{"formula": "I6KNa2Sb", "sg": "R3", "xc": "r²SCAN+rVV10", "nearest-neighbour bond length d(Sb–I) [Å]": 3.01, "nearest-neighbour bond length d(Na–I) [Å]": 3.14, "nearest-neighbour bond length d(K–I) [Å]": 3.39}
{"formula": "BaF11Y3", "sg": "P-1", "xc": "r2SCAN meta-GGA", "average Bader volume of Ba [Å³]": 22.0, "average Bader volume of Y [Å³]": 11.9, "average Bader volume of F [Å³]": 13.2}